Calculated properties

Calculations on Mg2LaCuP3 in P63/mmc with PET-MAD-S 1.6 (machine-learned potential) yield an E$_f$ of -0.8 eV per atom.
Calculations on Y5InN6 in P2/m with PET-MAD-S 1.6 (machine-learned potential) yield an E$_f$ of -1.7 eV per atom.
With DFT (r2SCAN), we obtain for InGa$_2$AlSb$_4$ in P-42m, tetragonal an E$_f$ of -0.2 eV per atom.
Calculations on CsInS2 in C2/c with DFT (PBEsol) yield an E$_f$ of -1.0 eV per atom.